First-principles data

ZnSrOTe [P6₃mc], carriers: holes by a thermal average over PBEsol's bands (fitted to HSE06's, with spin-orbit coupling) → hole transport effective mass m*_σ from HSE06 bands 0.350 m0
ordered CsInTe₀.₅S₁.₅ [C2/c] by Meep, on r2SCAN+rVV10 with the gap of HSE06 → polarization extinction ratio (PER) of the wire grid at 193 nm 33.6 dB, transmittance of the wire-grid polariser at a wavelength of 193 nm 25 %
InRe₅Y₃ [P6₃/mmc] by DFT (r2SCAN) → E_form -0.20 eV per atom
GdFeCoNi3 [Amm2] by DFT (r2SCAN) → E_form -0.19 eV per atom
SiSe [Cmc21], (111) surface by r2SCAN+D4 (remark: perhaps lowered by a distortion) → surface energy per unit area 0.55 J m⁻²
Sr2PbZr3O9 [Pnma] by DFT (r2SCAN) → K_0 142 GPa
chalcopyrite BeGeN₂, temperature: 300, bands: hse06, carriers: holes, doping: 19 by perturbation theory (r2SCAN) → ion-clamped dielectric constant passed to AMSET 4.9
LaHg2 [P6/mmm] by DFT (r2SCAN) → K_0 57 GPa